Ni4N in Pm-3m, cubic
functional: CHGNet 0.3.0 (machine-learned potential)
atomic volume: 10.3 Å³/atom

Zn6S2Se3Te in P3m1
functional: r2SCAN
atomic volume: 22.6 Å³/atom

Sn3TiSSe7 in P3m1, trigonal
functional: r2SCAN+D3(BJ)
atomic volume: 24.8 Å³/atom

Cu2GaGe3 in P-4m2
functional: r2SCAN
atomic volume: 16.6 Å³/atom

CsSnCl2Br in Cm
functional: SOGGA
atomic volume: 35.4 Å³/atom

ordered ZnAl0.5Ga0.5PO in Pc, monoclinic
functional: MACE-MPA-0 (machine-learned potential)
atomic volume: 15.8 Å³/atom

ordered Zr0.5Ti0.5F2 in Pm, monoclinic
functional: LDA
atomic volume: 11.8 Å³/atom

AuAlSnS4 in I-4
functional: optB86b-vdW
atomic volume: 23.2 Å³/atom

BeInAlSe4 in I-4
functional: PET-OMAD-S (machine-learned potential)
atomic volume: 23.6 Å³/atom

ordered MgSiP1.5Sb0.5 in C2, monoclinic
functional: r2SCAN
atomic volume: 22.8 Å³/atom

YLaC4 in Cmmm, orthorhombic
functional: HISS+SOC
atomic volume: 15.5 Å³/atom

Ag10PtPd in C2/m, monoclinic
functional: MACE-MPA-0 (machine-learned potential)
atomic volume: 17.5 Å³/atom